Relaxed structures from a DFT study of these cases:
- an O vacancy with added F near the interface of amorphous HfO2 on amorphous SiO2 (model 2)
- an O vacancy near the interface of amorphous HfO2 on amorphous SiO2 (model 2)

They can include metastable forms and reference structures, such as a clean host or a free molecule. Learned potentials proposed many of the starting structures, and made any amorphous part.

A periodic cell (FHf40O150Si35, charge -1), relaxed in r2SCAN:
226
Lattice="11 0 0 0 11 0 0 0 24.807" pbc="T T T"
O 3.089 1.708 0.033
Hf 7.686 1.774 0.307
O 4.933 9.425 0.441
O 7.215 8.077 0.47
O 2.401 9.92 0.458
Hf 1.378 0.749 0.685
O 0.758 7.672 0.657
O 8.701 3.343 1.015
Hf 6.629 4.545 1.05
O 5.31 6.191 1.139
Hf 8.604 9.277 1.31
O 4.549 3.852 1.454
Hf 10.521 4.208 1.464
Hf 4.499 1.868 1.637
Hf 3.364 5.553 1.638
O 8.225 0.233 1.721
O 0.261 2.224 1.651
Hf 5.378 8.062 1.821
O 6.514 2.233 2.023
O 3.353 7.763 1.953
Hf 1.513 8.695 2.139
O 1.544 4.491 2.156
O 0.628 10.665 2.239
O 9.905 8.507 2.494
O 2.723 1.262 2.598
O 7.382 5.266 2.655
O 6.817 9.234 2.832
O 5.077 0.298 2.893
O 10.228 5.478 2.992
Hf 7.039 0.387 3.349
Hf 0.65 1.392 3.543
O 1.138 7.236 3.562
O 3.246 5.663 3.677
O 5.401 7.21 3.902
Hf 1.246 5.16 4.022
Hf 10.104 7.295 4.036
O 2.267 9.633 4.151
Hf 3.591 0.184 4.313
O 0.003 3.2 4.382
Hf 7.168 5.527 4.543
O 7.537 1.784 4.699
O 10.183 0.762 4.773
O 8.227 7.301 4.789
O 7.881 10.147 4.907
O 5.492 4.428 4.995
Hf 6.457 8.608 5.001
O 1.963 1.317 5.055
O 4.443 1.891 5.065
O 4.965 9.995 5.237
O 10.708 8.88 5.262
O 8.116 4.083 5.399
Hf 4.244 6.013 5.416
O 10.967 5.976 5.498
Hf 9.427 2.592 5.66
O 2.41 4.532 5.651
Hf 6.163 2.678 5.966
Hf 1.647 8.96 5.958
O 6.253 6.667 6.13
Hf 9.461 10.356 6.126
Hf 2.895 2.73 6.226
O 3.046 7.496 6.195
O 2.815 10.409 6.832
O 6.034 0.906 7.039
O 6.342 8.926 7.03
O 8.909 1.074 7.099
O 10.008 3.794 7.22
O 4.526 3.148 7.262
Hf 0.075 5.546 7.404
O 8.913 8.936 7.535
O 0.325 10.11 7.459
Hf 4.861 10.249 7.517
O 4.382 5.699 7.633
O 7.149 3.259 7.745
O 0.997 7.53 7.733
O 1.832 2.171 7.786
Hf 7.469 7.353 7.751
O 9.397 6.474 8.047
O 1.842 5.019 8.251
Hf 2.974 6.858 8.338
Hf 1.713 0.186 8.645
Hf 7.294 1.233 8.708
Hf 10.487 8.556 8.748
Hf 5.327 4.158 8.82
O 7.013 5.536 8.795
O 3.943 8.635 8.762
Hf 8.724 4.278 8.942
O 3.631 0.536 9.039
O 6.074 10.581 9.111
Hf 1.508 3.395 9.511
O 10.719 4.592 9.49
O 7.144 8.066 9.514
O 8.823 2.41 9.643
O 0.526 1.53 9.745
O 5.875 2.353 9.708
O 3.523 3.484 9.963
O 1.695 9.565 10.009
O 10.236 9.993 10.171
O 8.042 0.121 10.354
O 2.925 6.754 10.386
O 10.754 7.409 10.413
O 5.182 5.339 10.495
Hf 9.847 0.963 10.822
Hf 4.411 1.374 10.786
O 8.655 5.387 10.776
Hf 3.492 8.716 10.829
Hf 6.554 9.605 10.798
Hf 6.83 6.466 10.946
O 4.588 10.358 11.213
O 1.49 4.502 11.253
O 5.322 7.974 11.27
Hf 10.632 5.413 11.422
Hf 3.468 5.021 11.627
O 2.653 1.689 11.727
Hf 0.257 8.98 11.733
O 7.921 8.081 11.813
O 9.997 3.373 11.897
O 5.935 1.271 12.136
O 0.382 0.358 12.193
O 8.643 1.349 12.644
O 2.166 8.993 12.606
O 4.748 3.953 12.777
O 6.516 5.914 12.825
O 0.329 7.032 12.751
Si 1.623 1.192 12.882
O 7.448 3.536 12.937
O 7.231 10.148 12.865
Si 7.116 0.785 13.044
Si 8.931 2.96 13.023
O 9.805 9.378 13.03
O 2.736 5.99 13.244
Si 8.299 8.873 13.15
Si 6.159 4.457 13.393
O 1.101 2.421 13.779
O 0.322 4.888 13.77
O 2.445 0.224 13.891
Si 1.277 6.234 13.854
Si 2.367 9.647 14.125
O 9.621 3.073 14.472
O 7.927 8.158 14.524
O 6.973 1.104 14.596
Si 0.203 3.465 14.613
O 3.747 9.038 14.662
O 6.188 4.403 15.01
O 1.137 9.325 15.137
O 1.295 6.816 15.367
O 8.38 5.803 15.661
O 5.96 9.954 15.746
Si 8.504 7.421 15.847
Si 6.169 0.542 15.876
O 4.719 1.236 15.999
O 10.011 7.922 16.006
Si 4.645 9.042 15.995
O 0.611 3.763 16.11
Si 0.605 8.108 16.091
Si 7.22 4.773 16.194
O 5.133 7.542 16.292
F 1.218 1.394 16.698
O 7.835 3.441 16.861
O 2.953 2.939 17.014
O 7.604 7.821 17.14
O 7.068 0.913 17.163
O 3.786 9.591 17.24
Si 4.18 2.025 17.334
Si 1.298 2.926 17.368
O 6.394 5.52 17.368
Si 6.169 7.099 17.459
O 0.92 8.334 17.665
Si 7.009 2.412 17.799
O 5.462 2.871 17.87
O 0.044 2.426 18.406
O 3.852 0.918 18.49
O 1.659 4.26 18.47
Si 3.598 10.349 18.66
O 5.557 7.479 18.875
Si 0.846 9.107 19.108
O 2.131 10.055 19.216
O 7.609 2.352 19.266
O 10.571 10.1 19.281
O 9.591 4.288 19.655
Si 10.586 2.982 19.824
O 4.633 9.76 19.757
Si 1.971 4.326 20.026
Si 5.205 8.325 20.19
O 8.177 10.927 20.235
O 0.804 8.113 20.39
O 9.032 8.47 20.439
Si 8.179 1.514 20.501
O 3.466 3.859 20.496
O 7.823 6.214 20.521
Si 9.49 10.004 20.479
O 1.795 5.806 20.641
O 9.735 1.903 20.693
O 0.864 3.366 20.762
Si 9.043 5.189 20.867
O 6.54 8.544 21.049
O 4.208 7.455 21.115
Si 7.887 7.684 21.214
O 10.253 6.116 21.349
Si 0.714 6.782 21.309
O 5.893 4.176 21.632
O 7.262 1.937 21.768
Si 4.301 4.005 21.857
O 10.064 10.31 21.961
O 8.489 4.249 22.073
Si 7.127 3.443 22.373
O 4.157 2.55 22.642
O 3.856 5.367 22.653
Si 4.263 6.958 22.659
O 8.2 7.594 22.811
O 1.006 7.033 22.881
O 3.844 10.796 23.21
O 5.745 7.021 23.285
O 3.445 8.123 23.479
Si 9.957 10.818 23.481
Si 4.193 1.317 23.667
O 8.767 0.882 23.766
O 0.348 0.533 23.885
O 6.829 3.28 23.968
Si 7.201 7.068 23.966
Si 3.661 9.522 24.273
Si 0.989 6.466 24.407
O 9.641 9.608 24.524
O 7.62 5.665 24.576
O 5.491 1.236 24.683
O 10.883 5.291 24.699
O 2.431 5.826 24.768

A periodic cell (FHf40O150Si35, charge -1), relaxed in r2SCAN:
226
Lattice="11 0 0 0 11 0 0 0 24.807" pbc="T T T"
O 3.084 1.687 0.034
Hf 7.691 1.759 0.32
O 4.934 9.391 0.42
O 7.235 8.047 0.468
O 2.405 9.896 0.456
Hf 1.373 0.722 0.669
O 0.736 7.657 0.733
O 8.688 3.342 1.03
Hf 6.631 4.537 1.03
O 5.307 6.176 1.124
Hf 8.61 9.264 1.303
O 4.55 3.839 1.428
Hf 10.513 4.19 1.492
Hf 4.497 1.855 1.636
O 0.262 2.205 1.64
Hf 3.363 5.541 1.62
O 8.229 0.217 1.728
Hf 5.392 8.046 1.807
O 6.51 2.217 2.031
O 3.366 7.75 1.955
O 1.544 4.481 2.158
Hf 1.546 8.697 2.165
O 0.638 10.655 2.24
O 9.885 8.513 2.519
O 2.725 1.252 2.603
O 7.372 5.272 2.636
O 6.818 9.221 2.829
O 5.076 0.281 2.89
O 10.232 5.479 3.008
Hf 7.04 0.375 3.351
Hf 0.665 1.385 3.536
O 1.152 7.237 3.587
O 3.259 5.651 3.664
O 5.414 7.196 3.9
Hf 1.259 5.16 4.023
Hf 10.114 7.296 4.044
O 2.279 9.63 4.158
Hf 3.603 0.182 4.32
O 0.008 3.196 4.367
Hf 7.177 5.524 4.53
O 7.549 1.772 4.699
O 10.201 0.759 4.777
O 8.237 7.293 4.801
O 7.891 10.137 4.906
O 5.505 4.423 4.994
Hf 6.465 8.599 4.999
O 1.974 1.32 5.057
O 4.459 1.887 5.066
O 4.98 9.993 5.24
O 10.72 8.879 5.274
O 8.127 4.076 5.384
Hf 4.255 6.008 5.407
O 10.98 5.969 5.505
O 2.428 4.529 5.647
Hf 9.441 2.591 5.657
Hf 6.181 2.675 5.964
Hf 1.659 8.957 5.968
O 6.263 6.663 6.129
Hf 9.47 10.356 6.124
Hf 2.91 2.728 6.226
O 3.059 7.491 6.195
O 2.832 10.408 6.835
O 6.052 0.907 7.044
O 6.358 8.925 7.031
O 8.923 1.075 7.102
O 10.021 3.796 7.219
O 4.543 3.145 7.261
Hf 0.087 5.552 7.407
O 8.931 8.939 7.543
O 0.342 10.114 7.467
Hf 4.88 10.25 7.521
O 4.397 5.696 7.632
O 7.17 3.263 7.742
Hf 7.485 7.356 7.75
O 1.011 7.536 7.74
O 1.845 2.171 7.787
O 9.41 6.473 8.053
O 1.856 5.021 8.249
Hf 2.993 6.861 8.337
Hf 1.727 0.188 8.65
Hf 7.317 1.235 8.712
Hf 5.346 4.161 8.814
O 7.03 5.54 8.796
O 3.96 8.635 8.764
Hf 10.503 8.568 8.758
Hf 8.739 4.281 8.939
O 3.647 0.537 9.04
O 6.096 10.585 9.118
Hf 1.523 3.4 9.505
O 10.734 4.593 9.495
O 7.165 8.073 9.515
O 5.894 2.359 9.702
O 8.844 2.417 9.652
O 0.549 1.535 9.763
O 3.537 3.479 9.966
O 1.715 9.569 10.015
O 10.262 10.008 10.182
O 8.067 0.131 10.368
O 2.942 6.753 10.386
O 10.768 7.414 10.42
O 5.199 5.342 10.488
Hf 9.864 0.98 10.845
Hf 4.434 1.374 10.782
O 8.675 5.381 10.782
Hf 3.51 8.715 10.837
Hf 6.574 9.613 10.809
Hf 6.848 6.472 10.941
O 4.605 10.358 11.217
O 1.506 4.5 11.252
O 5.342 7.976 11.269
Hf 10.649 5.423 11.416
Hf 3.49 5.018 11.616
Hf 0.278 8.991 11.743
O 2.697 1.681 11.763
O 7.937 8.088 11.816
O 10.015 3.356 11.927
O 5.975 1.267 12.104
O 0.406 0.377 12.219
O 2.188 8.996 12.61
O 8.655 1.344 12.699
O 4.773 3.951 12.768
O 6.538 5.913 12.814
O 0.353 7.047 12.752
Si 1.666 1.176 12.907
O 7.247 10.147 12.887
O 7.481 3.545 13.008
O 9.819 9.389 13.028
Si 7.115 0.784 13.066
Si 8.955 2.953 13.065
O 2.767 5.994 13.235
Si 8.317 8.871 13.161
Si 6.171 4.47 13.403
O 0.359 4.9 13.736
O 1.171 2.408 13.838
Si 1.313 6.256 13.843
O 2.463 0.199 13.926
Si 2.392 9.616 14.152
O 9.687 3.071 14.504
O 7.97 8.132 14.526
O 6.876 1.125 14.601
Si 0.257 3.495 14.578
O 3.749 8.962 14.677
O 6.154 4.451 15.019
O 1.136 9.291 15.131
O 1.333 6.791 15.372
O 8.399 5.768 15.658
O 5.965 9.907 15.666
Si 6.079 0.492 15.862
Si 8.533 7.389 15.855
O 4.596 1.123 16.014
O 10.048 7.868 16.007
Si 4.696 8.938 15.99
O 0.717 3.854 16.067
Si 0.636 8.084 16.113
Si 7.217 4.76 16.194
O 5.255 7.441 16.205
O 7.784 3.384 16.817
O 2.724 2.618 17.073
O 6.958 0.898 17.154
O 7.654 7.79 17.157
O 3.957 9.369 17.315
Si 4.107 1.872 17.392
O 6.458 5.486 17.417
Si 1.372 3.37 17.464
Si 6.209 7.069 17.468
F 2.185 10.92 17.504
O 5.333 2.903 17.732
O 0.947 8.277 17.684
Si 6.881 2.409 17.75
O 0.183 2.565 18.244
O 1.82 4.563 18.495
O 4.042 0.872 18.642
Si 3.422 10.332 18.558
O 5.569 7.432 18.865
O 7.467 2.365 19.232
Si 0.877 9.011 19.16
O 10.632 10.065 19.284
O 2.253 9.702 19.534
O 9.607 4.309 19.559
Si 10.589 3.001 19.694
O 4.63 9.769 19.672
Si 2.021 4.406 20.107
Si 5.168 8.365 20.127
O 8.192 10.898 20.091
Si 8.148 1.476 20.376
O 9.73 1.871 20.443
O 0.623 7.964 20.373
O 9.011 8.45 20.413
Si 9.491 9.977 20.425
O 3.489 3.866 20.514
O 7.829 6.187 20.509
O 0.881 3.357 20.615
Si 9.029 5.144 20.829
O 1.815 5.788 20.868
O 6.514 8.527 21.017
O 4.214 7.434 21.08
Si 7.854 7.675 21.182
O 10.247 5.972 21.43
Si 0.642 6.752 21.407
O 5.925 4.093 21.599
O 7.324 1.844 21.724
Si 4.342 3.986 21.878
O 9.997 10.337 21.925
O 8.51 4.137 21.985
Si 7.155 3.345 22.331
Si 4.28 6.966 22.619
O 4.159 2.536 22.655
O 3.929 5.351 22.672
O 8.197 7.583 22.779
O 0.89 7.103 22.961
O 3.84 10.779 23.21
O 5.744 7.064 23.281
O 3.426 8.102 23.453
Si 9.948 10.8 23.462
Si 4.192 1.293 23.67
O 8.789 0.885 23.791
O 0.358 0.489 23.86
O 6.863 3.223 23.929
Si 7.204 7.064 23.94
Si 3.657 9.494 24.255
O 7.595 5.639 24.525
Si 0.948 6.474 24.458
O 9.636 9.586 24.504
O 5.488 1.217 24.69
O 10.853 5.286 24.736
O 2.401 5.827 24.763

A periodic cell (FHf40O150Si35, charge -1), relaxed in r2SCAN:
226
Lattice="11 0 0 0 11 0 0 0 24.807" pbc="T T T"
O 3.115 1.74 0.053
Hf 7.673 1.831 0.406
O 4.948 9.432 0.428
O 2.416 9.946 0.444
O 7.253 8.127 0.469
O 0.737 7.738 0.634
Hf 1.407 0.781 0.709
Hf 6.639 4.635 1.031
O 8.678 3.422 1.069
O 5.305 6.251 1.094
O 4.567 3.908 1.419
Hf 10.534 4.249 1.44
Hf 8.601 9.313 1.387
Hf 3.355 5.598 1.597
Hf 4.498 1.925 1.678
O 0.257 2.254 1.654
O 8.217 0.276 1.792
Hf 5.378 8.095 1.83
O 3.351 7.792 1.94
O 6.496 2.26 2.114
O 1.555 4.522 2.117
Hf 1.504 8.717 2.14
O 0.655 10.692 2.251
O 9.946 8.537 2.52
O 2.721 1.317 2.61
O 7.36 5.363 2.642
O 6.831 9.246 2.844
O 5.052 0.282 2.864
O 10.239 5.482 2.984
Hf 7.004 0.393 3.399
O 1.151 7.232 3.534
Hf 0.657 1.421 3.555
O 3.268 5.672 3.639
O 5.39 7.242 3.914
Hf 1.272 5.164 4.003
Hf 10.124 7.3 4.046
O 2.285 9.623 4.156
Hf 3.602 0.173 4.313
O 0.042 3.217 4.405
Hf 7.189 5.535 4.548
O 7.546 1.78 4.737
O 10.195 0.776 4.777
O 8.239 7.315 4.762
O 7.894 10.146 4.925
O 5.517 4.431 5.001
Hf 6.471 8.607 5.027
O 1.976 1.296 5.059
O 4.462 1.889 5.051
O 5.008 10.031 5.23
O 10.726 8.879 5.272
O 8.158 4.094 5.373
Hf 4.253 6.013 5.397
O 0 5.979 5.487
O 2.461 4.529 5.608
Hf 9.443 2.596 5.676
Hf 6.168 2.672 5.98
Hf 1.663 8.965 5.975
O 6.285 6.671 6.13
Hf 9.479 10.367 6.135
Hf 2.903 2.724 6.212
O 3.059 7.495 6.184
O 2.842 10.4 6.852
O 6.048 0.905 7.072
O 8.929 1.079 7.111
O 6.326 8.921 7.055
O 10.018 3.803 7.224
O 4.527 3.129 7.261
Hf 0.07 5.568 7.4
O 8.906 8.952 7.536
O 0.343 10.115 7.46
O 4.396 5.69 7.615
Hf 4.872 10.258 7.563
O 7.159 3.265 7.746
O 1.007 7.54 7.729
O 1.827 2.144 7.755
Hf 7.466 7.365 7.788
O 9.392 6.492 8.037
O 1.844 5.014 8.198
Hf 2.994 6.86 8.326
Hf 1.728 0.173 8.672
Hf 7.312 1.227 8.743
Hf 10.484 8.562 8.744
Hf 5.34 4.145 8.808
O 7.024 5.54 8.806
O 3.962 8.621 8.779
Hf 8.73 4.277 8.951
O 3.643 0.54 9.067
O 6.087 10.584 9.162
Hf 1.5 3.394 9.449
O 10.72 4.606 9.474
O 8.844 2.407 9.648
O 7.173 8.079 9.559
O 5.9 2.361 9.733
O 0.56 1.531 9.764
O 3.509 3.436 9.926
O 1.73 9.551 10.028
O 10.28 10.01 10.155
O 8.076 0.114 10.389
O 2.92 6.724 10.358
O 10.735 7.402 10.384
O 5.176 5.337 10.455
Hf 4.437 1.357 10.825
O 8.658 5.354 10.798
Hf 9.876 0.968 10.852
Hf 3.499 8.674 10.869
Hf 6.563 9.609 10.864
Hf 6.831 6.448 10.969
O 1.487 4.446 11.212
O 4.58 10.327 11.23
O 5.339 7.957 11.293
Hf 10.649 5.391 11.418
Hf 3.474 4.953 11.561
Hf 0.284 8.951 11.716
O 2.729 1.609 11.842
O 9.997 3.316 11.913
O 7.918 8.022 11.883
O 6.018 1.154 12.111
O 0.397 0.367 12.212
O 4.758 3.785 12.639
O 2.162 8.948 12.629
O 8.677 1.304 12.727
O 0.382 6.997 12.671
O 6.439 5.822 12.81
Si 1.652 1.125 12.952
O 7.458 3.486 13.01
O 9.847 9.353 13.007
O 7.287 10.09 12.956
Si 7.155 0.726 13.102
Si 8.945 2.925 13.063
O 2.788 5.924 13.143
Si 8.362 8.808 13.207
Si 6.098 4.354 13.354
O 0.362 4.873 13.668
Si 1.348 6.23 13.792
O 1.16 2.378 13.863
O 2.36 0.115 14.001
Si 2.321 9.517 14.207
O 9.673 3.072 14.498
O 6.904 1.105 14.635
Si 0.243 3.498 14.55
O 8.111 8.075 14.593
O 3.765 8.943 14.628
O 5.972 4.294 14.972
O 1.484 6.764 15.259
O 1.16 9.166 15.257
O 8.211 5.596 15.545
O 5.986 9.874 15.64
Si 8.626 7.158 15.842
Si 6.069 0.455 15.854
Si 4.7 8.921 15.927
O 4.569 1.076 15.954
O 0.668 3.883 16.048
O 10.198 7.236 15.95
Si 7.035 4.648 16.136
O 5.261 7.454 16.224
Si 0.692 7.904 16.312
O 7.595 3.289 16.809
O 2.565 2.44 16.944
O 7.74 7.597 17.147
O 6.827 0.829 17.234
O 3.922 9.491 17.207
Si 3.981 1.788 17.299
Si 1.318 3.339 17.415
O 6.306 5.407 17.367
Si 6.245 7.01 17.433
O 10.963 8.961 17.548
O 1.699 7.431 17.628
Si 6.733 2.352 17.799
O 5.16 2.791 17.803
O 0.112 2.585 18.229
O 3.725 0.747 18.504
O 1.921 4.438 18.452
Si 3.557 10.153 18.628
Si 1.052 8.539 18.665
O 5.638 7.465 18.832
O 2.079 9.746 19.038
O 7.327 2.374 19.278
O 9.57 4.356 19.541
F 10.573 10.554 19.592
Si 10.546 3.044 19.68
O 4.583 9.671 19.778
Si 2.04 4.388 20.071
O 0.674 7.996 20.179
Si 5.25 8.268 20.16
O 8.085 10.973 20.262
Si 8.069 1.568 20.445
O 9.09 8.585 20.427
O 9.648 1.96 20.456
O 7.877 6.291 20.481
O 0.851 3.393 20.587
O 3.488 3.859 20.562
Si 9.437 10.136 20.584
Si 9.046 5.216 20.813
O 1.838 5.814 20.753
O 6.576 8.569 21.012
O 4.288 7.36 21.088
Si 7.948 7.757 21.185
Si 0.69 6.817 21.279
O 10.281 6.056 21.355
O 5.93 4.204 21.641
O 7.298 1.965 21.806
Si 4.349 4.026 21.914
O 8.511 4.257 22.004
O 9.951 10.402 22.072
Si 7.159 3.473 22.397
O 4.212 2.572 22.68
O 3.917 5.378 22.719
Si 4.314 6.976 22.661
O 0.952 7.152 22.846
O 8.25 7.659 22.785
O 3.886 10.834 23.223
O 5.795 7.093 23.274
O 3.473 8.162 23.426
Si 9.946 10.912 23.586
Si 4.233 1.342 23.708
O 0.37 0.598 23.905
O 8.792 1.003 23.87
O 6.86 3.326 23.988
Si 7.251 7.141 23.951
Si 3.678 9.544 24.263
Si 0.962 6.545 24.371
O 7.65 5.724 24.545
O 9.642 9.7 24.616
O 5.52 1.277 24.736
O 10.872 5.352 24.671
O 2.406 5.905 24.731

A periodic cell (FHf40O150Si35, charge -1), relaxed in r2SCAN:
226
Lattice="11 0 0 0 11 0 0 0 24.807" pbc="T T T"
O 3.101 1.697 0.003
Hf 7.704 1.767 0.296
O 7.258 8.065 0.446
O 4.957 9.418 0.433
O 2.425 9.917 0.454
Hf 1.384 0.741 0.649
O 0.739 7.689 0.705
O 8.716 3.326 1.039
Hf 6.639 4.527 1.058
O 5.321 6.174 1.145
Hf 8.624 9.28 1.286
O 4.544 3.841 1.442
Hf 10.522 4.207 1.473
Hf 4.505 1.859 1.613
O 0.281 2.22 1.629
Hf 3.369 5.55 1.629
O 8.234 0.228 1.716
Hf 5.404 8.052 1.804
O 6.518 2.228 2.014
O 3.376 7.77 1.955
O 1.55 4.49 2.159
Hf 1.548 8.709 2.151
O 0.643 10.668 2.224
O 9.889 8.525 2.515
O 2.734 1.26 2.586
O 7.387 5.248 2.671
O 6.819 9.229 2.83
O 5.086 0.297 2.885
O 10.238 5.491 2.998
Hf 7.048 0.388 3.336
Hf 0.663 1.392 3.52
O 1.149 7.252 3.581
O 3.253 5.672 3.669
O 5.419 7.2 3.901
Hf 1.254 5.171 4.017
Hf 10.108 7.305 4.034
O 2.274 9.646 4.158
Hf 3.604 0.196 4.301
O 0.001 3.202 4.363
Hf 7.172 5.533 4.551
O 7.544 1.785 4.691
O 10.197 0.764 4.767
O 8.236 7.302 4.815
O 7.883 10.152 4.904
O 1.973 1.328 5.041
O 5.495 4.433 5.007
Hf 6.459 8.614 4.995
O 4.456 1.893 5.066
O 4.964 9.998 5.24
O 10.713 8.886 5.273
O 8.106 4.077 5.416
Hf 4.247 6.019 5.41
O 10.972 5.977 5.499
Hf 9.437 2.596 5.648
O 2.42 4.535 5.644
Hf 6.176 2.682 5.962
Hf 1.652 8.969 5.96
O 6.247 6.678 6.138
Hf 9.463 10.367 6.118
Hf 2.901 2.732 6.218
O 3.048 7.501 6.2
O 2.819 10.415 6.849
O 6.042 0.913 7.047
O 6.349 8.941 7.03
O 8.912 1.085 7.095
O 10.014 3.798 7.217
O 4.53 3.144 7.263
Hf 0.071 5.559 7.398
O 8.918 8.947 7.539
O 0.328 10.122 7.467
Hf 4.87 10.259 7.517
O 4.38 5.699 7.634
Hf 7.471 7.366 7.746
O 0.996 7.54 7.739
O 1.832 2.173 7.78
O 7.147 3.267 7.757
O 9.391 6.473 8.046
O 1.84 5.028 8.245
Hf 2.976 6.865 8.334
Hf 1.72 0.195 8.648
Hf 7.299 1.242 8.717
Hf 10.489 8.577 8.748
Hf 5.33 4.16 8.813
O 7.012 5.547 8.797
O 3.946 8.64 8.77
Hf 8.722 4.288 8.93
O 3.633 0.546 9.059
O 6.082 10.588 9.118
Hf 1.505 3.405 9.494
O 10.716 4.598 9.492
O 7.145 8.076 9.515
O 8.832 2.422 9.648
O 5.878 2.361 9.718
O 0.538 1.54 9.763
O 3.515 3.478 9.967
O 1.694 9.572 10.019
O 10.238 10.012 10.183
O 8.045 0.141 10.379
O 2.919 6.761 10.388
O 10.742 7.418 10.413
O 5.174 5.349 10.481
Hf 9.849 0.989 10.84
Hf 4.417 1.382 10.802
O 8.653 5.378 10.781
Hf 3.494 8.722 10.828
Hf 6.558 9.614 10.806
Hf 6.826 6.471 10.936
O 1.486 4.5 11.25
O 4.592 10.361 11.225
O 5.324 7.979 11.273
Hf 10.627 5.418 11.409
Hf 3.467 5.019 11.608
Hf 0.248 8.985 11.73
O 2.68 1.681 11.786
O 7.922 8.08 11.815
O 10.003 3.354 11.927
O 5.955 1.267 12.136
O 0.377 0.389 12.223
O 2.149 9 12.618
O 8.649 1.342 12.703
O 4.753 3.928 12.74
O 0.338 7.037 12.741
O 6.508 5.9 12.81
Si 1.631 1.191 12.917
O 7.235 10.141 12.889
O 7.468 3.537 12.993
O 9.805 9.368 13.044
Si 7.114 0.777 13.069
Si 8.946 2.953 13.068
O 2.752 5.987 13.24
Si 8.298 8.859 13.161
Si 6.148 4.447 13.381
O 0.336 4.9 13.754
Si 1.293 6.248 13.836
O 1.14 2.416 13.854
O 2.409 0.208 13.951
Si 2.33 9.625 14.147
O 9.662 3.08 14.514
O 7.924 8.119 14.522
O 6.906 1.098 14.617
Si 0.235 3.502 14.612
O 3.694 8.993 14.689
O 6.117 4.399 14.998
O 1.093 9.312 15.162
O 1.309 6.808 15.359
O 8.338 5.742 15.653
O 5.924 9.912 15.712
Si 8.478 7.36 15.844
Si 6.083 0.502 15.869
O 4.602 1.153 15.987
O 9.995 7.834 16
Si 4.629 8.98 15.996
O 0.701 3.856 16.095
Si 0.58 8.072 16.103
Si 7.162 4.723 16.183
O 5.13 7.479 16.253
O 7.726 3.368 16.843
O 2.676 2.554 17.043
O 7.577 7.762 17.136
O 6.924 0.882 17.189
O 3.815 9.508 17.277
Si 4.085 1.884 17.358
O 6.354 5.462 17.368
Si 6.139 7.041 17.448
Si 1.348 3.364 17.508
O 0.881 8.29 17.674
Si 6.868 2.39 17.811
O 5.303 2.861 17.804
O 0.229 2.542 18.292
O 3.921 0.802 18.546
O 1.902 4.553 18.48
Si 3.617 10.239 18.716
O 5.483 7.401 18.843
Si 0.8 9.096 19.112
O 2.123 9.987 19.188
O 10.51 10.074 19.221
O 7.444 2.327 19.282
O 9.773 4.041 19.675
O 4.634 9.653 19.823
Si 10.904 2.612 19.938
Si 2.078 4.508 20.106
F 0.878 1.297 20.235
Si 5.228 8.209 20.204
O 8.108 10.892 20.196
O 7.979 6.073 20.422
O 0.754 8.151 20.422
O 9.052 8.429 20.403
Si 9.441 9.986 20.443
Si 8.114 1.49 20.481
O 3.571 3.979 20.498
O 9.653 1.834 20.688
O 1.936 5.974 20.734
O 0.96 3.587 20.779
Si 9.197 5.009 20.788
O 6.603 8.359 20.993
Si 7.976 7.526 21.149
O 4.247 7.362 21.152
O 10.337 6.032 21.304
Si 0.718 6.827 21.35
O 5.959 4.208 21.668
O 7.231 1.911 21.782
Si 4.373 4.016 21.888
O 10.01 10.279 21.932
O 8.569 4.19 22.072
Si 7.189 3.43 22.375
O 4.197 2.535 22.611
Si 4.297 6.923 22.706
O 3.911 5.327 22.756
O 8.253 7.467 22.762
O 0.935 7.105 22.931
O 3.869 10.779 23.198
O 5.777 7.029 23.323
Si 9.962 10.802 23.443
O 3.462 8.105 23.487
Si 4.214 1.305 23.641
O 8.79 0.878 23.768
O 0.364 0.5 23.851
O 6.866 3.276 23.975
Si 7.254 7.035 23.95
Si 3.683 9.513 24.265
Si 0.958 6.497 24.436
O 9.657 9.595 24.5
O 7.648 5.645 24.607
O 5.505 1.229 24.669
O 10.865 5.311 24.724
O 2.406 5.858 24.782
